Computed values

According to DD-r²SCAN, a C dopant on an O site (CO) in m-hafnium dioxide (on the O site with 4 Hf neighbours at a mean 2.20 Å, net spin 0 μB at charge 0 and 1 μB at charge -1) (remark: one charge is never the lowest (negative U); a lower electronic state was found; other motions may carry the capture; one vibration describes it poorly; the host also self-traps holes; from an extrapolated curve; such barriers missed their lab check, and real ones can be far lower) has a Marcus barrier for valence-band hole capture by the -1 charge state of 0.01 eV.
According to DD-r²SCAN, the H–Pt complex (H_{i}–Pt_{Si}) in diamond cubic elemental silicon (net spin 0 μB at charge +1 and 1 μB at charge 0) (remark: such barriers missed their lab check, and real ones can be far lower) has a Marcus barrier for electron capture in charge state +1 of 0.85 eV.